Computed values

An O atom (of a hydroxyl; neighbours Ga at 1.85 Å (which has 4 O), Zn at 2.00 Å (4 O); H at 0.974 Å; 0.97 Å from the defect) at interstitial H (charge +1; as a hydroxyl; nearest metals Ga at 2.4 Å, Zn at 2.5 Å, Ga at 3.2 Å, Ga at 3.3 Å and In at 3.4 Å) in melt-quenched amorphous InGaZnO4 (quench rate 270 K/ps) was studied in r2SCAN (remark: not checked against measurements; a learned potential made the glass; without the cell's charged background, about 0.2 eV higher per unit of positive charge; with the core hole its sign may differ), where its initial-state O 1s core-level shift (CLS) from the mean O binding energy in the defect-free film equals 1.13 eV and its initial-state oxygen 1s core-electron binding energy minus that of the same atom without the defect equals 1.57 eV. Within r2SCAN, an O atom (bonded to 1 In, 1 Ga and 2 Zn; 3.54 Å from the defect) at an O vacancy holding one H (charge -1; as H on metal; the missing O was bonded to 1 In, 1 Ga and 2 Zn; nearest metals Zn at 1.5 Å, Ga at 1.7 Å, Zn at 2.0 Å, In at 2.6 Å and Ga at 3.5 Å) in amorphous In-Ga-Zn-O (In:Ga:Zn = 1:3:6) (remark: not checked against measurements; a learned potential made the glass; metals trap two of the electrons, and in HSE06 such forms are almost never as stable as charge +1; without the cell's charged background, about 0.2 eV higher per unit of positive charge; with the core hole its sign may differ) is found to have an initial-state O 1s core-level shift (CLS) from the mean O binding energy in the defect-free film of 0.04 eV and an initial-state oxygen 1s core-electron binding energy minus that of the same atom without the defect of -0.17 eV. An O atom (bonded to 1 In and 2 Ga; 3.07 Å from the defect) at an O vacancy with one H 3.9 Å away (charge -1; as H on metal; the missing O was bonded to 1 In, 2 Ga and 1 Zn; the metals nearest to the vacant site are Zn at 1.5 Å, Ga at 1.8 Å, Ga at 2.1 Å, Zn at 2.6 Å and In at 3.6 Å) in amorphous In-Ga-Zn-O (In:Ga:Zn = 2:3:1) was studied in r2SCAN (remark: not checked against measurements; a learned potential made the glass; metals trap two of the electrons, and in HSE06 such forms are almost never as stable as charge +1; without the cell's charged background, about 0.2 eV higher per unit of positive charge; with the core hole its sign may differ), where its initial-state O 1s core-level shift (CLS) from the mean O binding energy in the defect-free film equals 0.14 eV and its initial-state oxygen 1s core-electron binding energy minus that of the same atom without the defect equals -0.10 eV. Within r2SCAN, an O atom (bonded to 4 In; 3.42 Å from the defect) at interstitial H (charge -1; as a hydroxyl; nearest metals In at 2.5 Å, In at 2.7 Å, In at 2.8 Å, Ga at 2.8 Å and Ga at 2.9 Å) in amorphous In-Ga-Zn-O (In:Ga:Zn = 10:1:1) (remark: not checked against measurements; a learned potential made the glass; it may ionize in a larger cell; metals trap two of the electrons, and in HSE06 such forms are almost never as stable as charge +1; without the cell's charged background, about 0.2 eV higher per unit of positive charge; with the core hole its sign may differ) is found to have an initial-state O 1s core-level shift (CLS) from the mean O binding energy in the defect-free film of -0.03 eV and an initial-state oxygen 1s core-electron binding energy minus that of the same atom without the defect of 0.03 eV.